DFT results

BeBr₄KRb [#11]
functional: r²SCAN+rVV10 shifted to the HSE06 gap
lowest photon energy with direct absorption coefficient α_dir ≥ 1 μm⁻¹: 6.01 eV
calculated absorption onset relative to the band gap: 0.21 eV
lowest photon energy with direct absorption coefficient α_dir ≥ 10 μm⁻¹: 6.83 eV
direct optical absorption coefficient α at λ = 589 nm: 0.00 per μm
limiting efficiency of a 0.5-micrometre-thick solar cell based on the direct absorption spectrum: 0.0 %

Ag₂F₆GaK [#14]
functional: r²SCAN shifted to the HSE06 gap
lowest photon energy with direct absorption coefficient α_dir ≥ 1 μm⁻¹: 4.82 eV
calculated absorption onset relative to the band gap: 0.82 eV
lowest photon energy with direct absorption coefficient α_dir ≥ 10 μm⁻¹: 7.17 eV
direct optical absorption coefficient α at λ = 589 nm: 0.00 per μm
limiting efficiency of a 0.5-micrometre-thick solar cell based on the direct absorption spectrum: 0.0 %

NpO₆Sr₃ [#148]
functional: r²SCAN shifted to the HSE06 gap
lowest photon energy with direct absorption coefficient α_dir ≥ 1 μm⁻¹: 5.35 eV
calculated absorption onset relative to the band gap: 0.94 eV
lowest photon energy with direct absorption coefficient α_dir ≥ 10 μm⁻¹: 5.48 eV
direct optical absorption coefficient α at λ = 589 nm: 0.00 per μm
limiting efficiency of a 0.5-micrometre-thick solar cell based on the direct absorption spectrum: 0.0 %

Al2TiO5 [Cmc21]
functional: r²SCAN shifted to the HSE06 gap
lowest photon energy with direct absorption coefficient α_dir ≥ 1 μm⁻¹: 5.11 eV
calculated absorption onset relative to the band gap: 0.08 eV
lowest photon energy with direct absorption coefficient α_dir ≥ 10 μm⁻¹: 5.44 eV
direct optical absorption coefficient α at λ = 589 nm: 0.00 per μm
limiting efficiency of a 0.5-micrometre-thick solar cell based on the direct absorption spectrum: 0.0 %

AgAs₃H₂Mn₃O₁₂ [#15]
functional: r²SCAN+U shifted to the HSE06 gap
lowest photon energy with direct absorption coefficient α_dir ≥ 1 μm⁻¹: 3.82 eV
calculated absorption onset relative to the band gap: 0.84 eV
lowest photon energy with direct absorption coefficient α_dir ≥ 10 μm⁻¹: 5.34 eV
direct optical absorption coefficient α at λ = 589 nm: 0.00 per μm
limiting efficiency of a 0.5-micrometre-thick solar cell based on the direct absorption spectrum: 0.6 %

AgO₈RbTc₂ [#12]
functional: r²SCAN shifted to the HSE06 gap
lowest photon energy with direct absorption coefficient α_dir ≥ 1 μm⁻¹: 3.34 eV
calculated absorption onset relative to the band gap: 0.09 eV
lowest photon energy with direct absorption coefficient α_dir ≥ 10 μm⁻¹: 3.61 eV
direct optical absorption coefficient α at λ = 589 nm: 0.00 per μm
limiting efficiency of a 0.5-micrometre-thick solar cell based on the direct absorption spectrum: 2.0 %

C₃H₆N₇NaO₂ [#15]
functional: r²SCAN+rVV10 shifted to the HSE06 gap
lowest photon energy with direct absorption coefficient α_dir ≥ 1 μm⁻¹: 5.52 eV
calculated absorption onset relative to the band gap: 0.00 eV
lowest photon energy with direct absorption coefficient α_dir ≥ 10 μm⁻¹: 5.55 eV
direct optical absorption coefficient α at λ = 589 nm: 0.00 per μm
limiting efficiency of a 0.5-micrometre-thick solar cell based on the direct absorption spectrum: 0.0 %

BrCdF [#11]
functional: r²SCAN+rVV10 shifted to the HSE06 gap
lowest photon energy with direct absorption coefficient α_dir ≥ 1 μm⁻¹: 3.95 eV
calculated absorption onset relative to the band gap: 0.18 eV
lowest photon energy with direct absorption coefficient α_dir ≥ 10 μm⁻¹: 5.22 eV
direct optical absorption coefficient α at λ = 589 nm: 0.00 per μm
limiting efficiency of a 0.5-micrometre-thick solar cell based on the direct absorption spectrum: 0.2 %

ErMoNaO₈W [#82]
functional: r²SCAN shifted to the HSE06 gap
remark: 4f levels left out
lowest photon energy with direct absorption coefficient α_dir ≥ 1 μm⁻¹: 4.80 eV
calculated absorption onset relative to the band gap: 0.07 eV
lowest photon energy with direct absorption coefficient α_dir ≥ 10 μm⁻¹: 5.17 eV
direct optical absorption coefficient α at λ = 589 nm: 0.00 per μm
limiting efficiency of a 0.5-micrometre-thick solar cell based on the direct absorption spectrum: 0.0 %

Ca2SiO3Cl2 [I4/m]
functional: r²SCAN shifted to the HSE06 gap
lowest photon energy with direct absorption coefficient α_dir ≥ 1 μm⁻¹: 6.98 eV
calculated absorption onset relative to the band gap: 0.29 eV
lowest photon energy with direct absorption coefficient α_dir ≥ 10 μm⁻¹: 7.45 eV
direct optical absorption coefficient α at λ = 589 nm: 0.00 per μm
limiting efficiency of a 0.5-micrometre-thick solar cell based on the direct absorption spectrum: 0.0 %

K2Fe(SeO4)2·2H2O [P-1]
functional: r²SCAN+U shifted to the HSE06 gap
lowest photon energy with direct absorption coefficient α_dir ≥ 1 μm⁻¹: 4.15 eV
calculated absorption onset relative to the band gap: 1.03 eV
lowest photon energy with direct absorption coefficient α_dir ≥ 10 μm⁻¹: 6.28 eV
direct optical absorption coefficient α at λ = 589 nm: 0.00 per μm
limiting efficiency of a 0.5-micrometre-thick solar cell based on the direct absorption spectrum: 0.4 %

Cs2RbAs2Cl9 [P-3m1]
functional: r²SCAN+rVV10 shifted to the HSE06 gap
lowest photon energy with direct absorption coefficient α_dir ≥ 1 μm⁻¹: 3.19 eV
calculated absorption onset relative to the band gap: 0.03 eV
lowest photon energy with direct absorption coefficient α_dir ≥ 10 μm⁻¹: 3.46 eV
direct optical absorption coefficient α at λ = 589 nm: 0.00 per μm
limiting efficiency of a 0.5-micrometre-thick solar cell based on the direct absorption spectrum: 2.8 %

AsMoNaO₆ [#29]
functional: r²SCAN shifted to the HSE06 gap
lowest photon energy with direct absorption coefficient α_dir ≥ 1 μm⁻¹: 4.40 eV
calculated absorption onset relative to the band gap: 0.18 eV
lowest photon energy with direct absorption coefficient α_dir ≥ 10 μm⁻¹: 4.82 eV
direct optical absorption coefficient α at λ = 589 nm: 0.00 per μm
limiting efficiency of a 0.5-micrometre-thick solar cell based on the direct absorption spectrum: 0.0 %

CrCsF₆Rb₂ [#2]
functional: r²SCAN+U shifted to the HSE06 gap
lowest photon energy with direct absorption coefficient α_dir ≥ 1 μm⁻¹: 8.32 eV
calculated absorption onset relative to the band gap: 2.37 eV
lowest photon energy with direct absorption coefficient α_dir ≥ 10 μm⁻¹: 8.60 eV
direct optical absorption coefficient α at λ = 589 nm: 0.00 per μm
limiting efficiency of a 0.5-micrometre-thick solar cell based on the direct absorption spectrum: 0.0 %

BaZnAs2O7 [P21/c]
functional: r²SCAN shifted to the HSE06 gap
lowest photon energy with direct absorption coefficient α_dir ≥ 1 μm⁻¹: 5.66 eV
calculated absorption onset relative to the band gap: 0.52 eV
lowest photon energy with direct absorption coefficient α_dir ≥ 10 μm⁻¹: 6.27 eV
direct optical absorption coefficient α at λ = 589 nm: 0.00 per μm
limiting efficiency of a 0.5-micrometre-thick solar cell based on the direct absorption spectrum: 0.0 %

MoO₆Tm₂ [#15]
functional: r²SCAN shifted to the HSE06 gap
remark: 4f levels left out
lowest photon energy with direct absorption coefficient α_dir ≥ 1 μm⁻¹: 3.91 eV
calculated absorption onset relative to the band gap: 0.64 eV
lowest photon energy with direct absorption coefficient α_dir ≥ 10 μm⁻¹: 4.32 eV
direct optical absorption coefficient α at λ = 589 nm: 0.00 per μm
limiting efficiency of a 0.5-micrometre-thick solar cell based on the direct absorption spectrum: 0.4 %